At the PET-OMat-S (machine-learned potential) level, the (110) surface of Zr3Fe2Ir (P4/mmm) (6.8 Å film) shows a surface energy σ of 1.71 J m-2.

According to HSE06, Pt<sub>5</sub>Rh<sub>4</sub> (110) (I4/mmm) (11.6 Å thick) (remark: doubtful: it includes the strain energy of another functional's geometry) has a surface energy σ of 2.14 J m-2.

At the mBEEF level, rubidium tetrabromoaurate (001) (P2<sub>1</sub>/c) (8.7 Å thick) (remark: doubtful: it includes the strain energy of another functional's geometry) shows a surface energy σ of 0.09 J m-2.

At the MACE-MPA-0 (machine-learned potential) level, Bi<sub>2</sub>RhCa (100) (P4/nmm) (9.0 Å thick) shows a surface energy σ of 0.43 J m-2.

At the LDA level, Co<sub>2</sub>NbMg (110) (Fm-3m) (6.3 Å thick) (remark: doubtful: it includes the strain energy of another functional's geometry) shows a surface energy σ of 2.20 J m-2.

At the rSCAN level, NaCsPo (100) (P4/nmm) (13.4 Å thick) shows a surface energy σ of 0.26 J m-2.

According to PBEsol, Cu<sub>3</sub>Ba<sub>2</sub>Se<sub>2</sub>O<sub>2</sub> (100) (I4/mmm) (4.0 Å thick) has a surface energy σ of 0.70 J m-2.

According to LDA, the (10-10) surface of Sc6ZnBi2 (P-62m) (20.2 Å film) (remark: doubtful: it includes the strain energy of another functional's geometry) has a surface energy σ of 1.15 J m-2.

At the MS-B86bl level, Al<sub>3</sub>Au<sub>2</sub>RhHf<sub>3</sub> (10-10) (P-62m) (11.5 Å thick) (remark: doubtful: it includes the strain energy of another functional's geometry) shows a surface energy σ of 2.00 J m-2.

According to HSE12s, NiW<sub>2</sub>B<sub>2</sub> (010) (Immm) (6.8 Å thick) (remark: doubtful: it includes the strain energy of another functional's geometry) has a surface energy σ of 3.53 J m-2.

According to HSE06, Cr<sub>2</sub>La<sub>2</sub>CSi<sub>2</sub> (100) (I4/mmm) (9.9 Å thick) (remark: doubtful: it includes the strain energy of another functional's geometry) has a surface energy σ of 0.53 J m-2.

At the PBEsol level, Co<sub>2</sub>Nb (10-10) (P6<sub>3</sub>/mmc) (8.2 Å thick) shows a surface energy σ of 2.96 J m-2.